First-principles data

## rearranged form of amorphous HfO2 with F, then modified (O replaced by 2 F: 3.3 per nm²), recoil ejection of HfF from the surface, kick along the outward normal to the group HfF as a whole, which has 6 Hf-F bonds to the surface and whose Hf lies 1.82 Å below the highest atom, 1.19 nm² cell at 0 K, one trajectory after a recoil of 15.9 eV, the departing fragment being the kicked atoms with any ligands that hung on them, less any that have broken away
r2SCAN molecular dynamics results
remark: may be off, as the trajectory didn't conserve energy well; a learned potential made the glass
force pulling the departing fragment back at t = 141.75 fs: 0.13 eV/Å
force pulling the departing fragment back at t = 170.66 fs: -1.36 eV/Å
force pulling the departing fragment back at t = 194.66 fs: 1.06 eV/Å
force pulling the departing fragment back at t = 220.96 fs: 2.21 eV/Å
force pulling the departing fragment back at t = 250.65 fs: 1.64 eV/Å

## Br/Al(110) at a coverage of 6.7 atoms/nm², recoil ejection of Al from the surface, kick along the outward normal to the Al atom, which has 7 Al-Al and 2 Al-Br bonds to the surface and lies 2.24 Å below the highest atom, 0.90 nm² cell at 0 K, one trajectory after a recoil of 9.541 eV, the departing fragment being the kicked atoms with any ligands that hung on them, less any that have broken away
r2SCAN molecular dynamics results
force pulling the departing fragment back at t = 6.6 fs: 3.08 eV/Å
force pulling the departing fragment back at t = 13.85 fs: 7.80 eV/Å
force pulling the departing fragment back at t = 21.97 fs: 7.34 eV/Å
force pulling the departing fragment back at t = 44 fs: 1.67 eV/Å
force pulling the departing fragment back at t = 149.56 fs: -0.21 eV/Å
force pulling the departing fragment back at t = 211.89 fs: -0.73 eV/Å

## initially bare α-Al2O3(0001), then modified (O replaced by 2 F: 10.2 per nm²), recoil ejection of AlF from the surface, kick along the outward normal to the group AlF as a whole with ligands that it shared with its neighbours, which has 1 Al-O, 3 Al-F and 1 F-Al bonds to the surface and whose Al lies 2.74 Å below the highest atom, 1.37 nm² cell at 0 K, one trajectory after a recoil of 19.17 eV, the departing fragment being the kicked atoms with any ligands that hung on them, less any that have broken away
r2SCAN molecular dynamics results
force pulling the departing fragment back at t = 72.32 fs: 3.98 eV/Å
force pulling the departing fragment back at t = 113.93 fs: -0.24 eV/Å
force pulling the departing fragment back at t = 163.69 fs: -4.07 eV/Å
force pulling the departing fragment back at t = 218.76 fs: 2.13 eV/Å
force pulling the departing fragment back at t = 293.63 fs: 0.14 eV/Å

## rearranged form of amorphous Si3N4 with NH2 and NH, then modified (added HF: 3.4 per nm²), recoil ejection of Si from the surface, kick along the outward normal to the Si atom and not to its ligands, which has 3 Si-N and 1 Si-F bonds to the surface or its ligands and lies 2.02 Å below the highest atom, 1.16 nm² cell at 0 K, one trajectory after a recoil of 19.0 eV, the departing fragment being the kicked atoms with any ligands that hung on them, less any that have broken away
r2SCAN molecular dynamics results
remark: a learned potential made the glass
force pulling the departing fragment back at t = 112.81 fs: 0.10 eV/Å
force pulling the departing fragment back at t = 135.27 fs: 0.03 eV/Å

## fluorinated anatase TiO2(001), with 4.7 terminal F per nm², recoil ejection of TiF from the surface, kick along the outward normal to the group TiF as a whole, which has 4 Ti-O bonds to the surface and whose Ti lies 1.45 Å below the highest atom, 1.28 nm² cell at 0 K, one trajectory after a recoil of 15.42 eV, the departing fragment being the kicked atoms with any ligands that hung on them, less any that have broken away
r2SCAN molecular dynamics results
force pulling the departing fragment back at t = 94.18 fs: -0.51 eV/Å
force pulling the departing fragment back at t = 111.55 fs: 1.17 eV/Å
force pulling the departing fragment back at t = 131.7 fs: -0.26 eV/Å